Calculated properties

1. Cu monomer on W(110) with a quarter of the first-layer atoms replaced by Sb: transition-state theory on r2SCAN+rVV10 (remark: not checked against measurements; a lower route may have been missed; the added element's arrangement is assumed; the prefactor is assumed, and may be tenfold off) rate per path of exchange with a surface atom (25 °C) 0.0013 s⁻¹, rate per path of exchange with a surface atom (100 °C) 1.6 s⁻¹, rate per path of exchange with a surface atom (250 °C) 5600 s⁻¹, rate per path of exchange with a surface atom (400 °C) 500000 s⁻¹
2. Si₂ON₂ (Cmc2₁), Bᵢ, each chemical potential set to the energy per atom of the pure element: r2SCAN with HSE06 band edges (remark: a lower state may be missing; not checked against measurements) formation energy with Fermi level in mid gap 4.47 eV, most stable charge with Fermi level in mid gap 0.00 e
3. WO₃ (P2₁/c), Ga_{W}: DD-RSH-CAM zero phonon line (hole capture at charge +1) 1.97 eV, relaxation energy (hole capture at charge +1) 1.57 eV, mean phonon energy (hole capture at charge +1) 77 meV, lower bound on the Huang Rhys factor (hole capture at charge +1) 20.4, classical barrier to nonradiative capture (hole capture at charge +1) 0.03 eV
4. NBN(ads) on Mo(321): rev-vdW-DF2 (remark: this method missed its lab check) formation energy (against NH3(g), BH3(g) and H2(g)) -3.58 eV
5. overlayer of CH₃C on Si-terminated NbSi₂(10-12), surface cell area 1.53 nm²: rev-vdW-DF2 (remark: not checked against measurements) mean formation energy per adsorbate (0.7 per nm², against CH4(g) and H2(g)) 1.33 eV, mean formation energy per adsorbate (2.6 per nm², against CH4(g) and H2(g)) 1.42 eV, mean formation energy per adsorbate (3.9 per nm², against CH4(g) and H2(g)) 1.54 eV, mean formation energy per adsorbate (4.6 per nm², against CH4(g) and H2(g)) 1.65 eV
6. zinc-blende SiGe, Siᵢ, ordered alloy, q = -1, S = 1/2, approximately C1 symmetry: r2SCAN on HSE06 geometries (remark: the state is in doubt; probably depends on the cell's size) net spin on all the Ge atoms 0.45 electrons, net spin on all the Si atoms 0.55 electrons
7. alpha-quartz SiO2 (P3221), B on Si's site next to F on O's site, charge 0, atom: F with 1 Si at 1.59 Å, part of the defect: HSE06 ΔSCF on r2SCAN geometries (remark: such values missed their lab check, which had only other elements) core-level F 1s binding-energy shift (relative to F on O's site at charge +1) -3.65 eV
8. bare Ru(0001) versus amorphous Si₃N₄ with 4.3 NH₂ and 4.3 NH per nm², initial uptake of tetrakis(dimethylamido)titanium after the inhibitor bis(dimethylamino)dimethylsilane (100 Pa; a layer with a one-molecule gap in each cell wherever it stays), precursor partial pressure 10 Pa: transition-state theory on r2SCAN+rVV10 (no better than guessing on published processes) (remark: this method missed its lab check on sticking probabilities; first steps on ideal surfaces, not a film's selectivity; one patch of a glass that a learned potential made; the slab has a lower form; this approach missed its lab check on selectivity; uptake on Ru(0001) may be too high) log10 of the uptake rate on Ru(0001) over that on Si3N4 (150 °C) 1.1, log10 of the uptake rate on Ru(0001) over that on Si3N4 (250 °C) 0.4, log10 of the uptake rate on Ru(0001) over that on Si3N4 (350 °C) -0.1
9. non-crystalline In–Ga–Zn oxide with [In]:[Ga]:[Zn] = 10:1:1, O atom (bonded to 4 In; 2.78 Å from the defect) at an O vacancy (charge 0; the missing O was bonded to 3 In; nearest metals In at 1.9 Å, In at 2.0 Å, In at 2.3 Å, In at 3.5 Å and In at 3.8 Å): LAK on r2SCAN geometries (remark: such values missed their lab check; a learned potential made the glass; it may ionize in a larger cell) quadrupole coupling C_Q of ¹⁷O -2.09 MHz
10. gaseous GaO(OH), name: hydroxooxogallium: ωB97M-V without VV10//ωB97X-D3(BJ) (remark: not checked against measurements) mean static electronic polarizability 5.24 Å³
11. aqueous cleavage of the Si-N bond of Si(NH2)-NH at a corner of the cage Si4(NH)6, whose other corners bear H (a cluster model of silicon nitride) by acid hydrolysis with H3O⁺, plus 3 explicit H2O, etchant conc. 1 M, proceeding associatively: ωB97M-V/C-PCM//B3LYP-D4 (remark: this method missed its lab check; the change with temperature is unreliable; ωB97M-V's Si-N barriers are far below those from measured etch rates) log10 of the Eyring rate per bond in s⁻¹ (80 °C, 1 mol/L of etchant) 10.9, log10 of the Eyring rate per bond in s⁻¹ (160 °C, 1 mol/L of etchant) 10.7
12. gaseous ZnMe(GeH3), name: (germyl)(methyl)zinc: ωB97M-V//ωB97X-D3(BJ) Zn 4s share of the extra electron's orbital in the relaxed anion 35 %, Ge 4p share of the extra electron's orbital in the relaxed anion 8 %, C 2p share of the extra electron's orbital in the relaxed anion 7 %, Ge 4s share of the extra electron's orbital in the relaxed anion 6 %, H 1s share of the extra electron's orbital in the relaxed anion 5 %, share of the extra electron's orbital in the relaxed anion that lies outside the free atoms' occupied shells 36 %
13. H on the O sublattice at the 180° domain boundary on (010) in polar orthorhombic HfO₂ (Pca2_1, No. 29), Pbca-like wall, tetragonal distortion reversed, polar layers in registry, charge state +1, defect at (0.25, 0.25, 0.25) in the nonpolar parent cell, 4-fold coordinated O site, one defect per 53 Å² of wall area: r2SCAN on r2SCAN+rVV10 geometries (remark: not checked against measurements; uncorrected for its images' field, which can attract the wall) binding energy to the wall (positive if they attract) -0.002 eV, size of its energy difference between the two domains 0.000 eV
14. Si vacancy with added 2 H near the interface of HfO2/SiO2 on Si0.75Ge0.25(001) strained to Si, 3.1 Å into Si₀.₇₅Ge₀.₂₅ from interface 1 (top (001) face of Si₀.₇₅Ge₀.₂₅, in contact with SiO₂): r2SCAN (remark: one site in one model; the defect moves or rebonds away from this site; an unsure charge correction; not checked against measurements) passivation reaction energy (negative if exothermic) exchanging atoms with H2 molecules (Fermi level at mid-gap of Si0.75Ge0.25) 2.39 eV
15. amorphous HfO₂ with 6.7 OH/nm², FC6H4NH2 adsorbed, 1.19 nm² supercell, gas pressure 10 Pa: transition-state theory on optB88-vdW//r2SCAN+rVV10 (remark: not checked against measurements; one patch of a glass that a learned potential made) log10 of the equilibrium fractional coverage by the intact molecule, ignoring reactions (250 °C) -1.5
16. first intermediate in the aqueous oxidation of the Si-Si bond of SiH2(OH)-SiH2CH3 (a cluster model of carbon-doped silicon) by peracetic acid, 3 further explicit waters, etchant at 1 mol/L, multistep oxidation; at this point: adduct: B3LYP-D4/C-PCM Si-Si distance (bond to the leaving group) 2.352 Å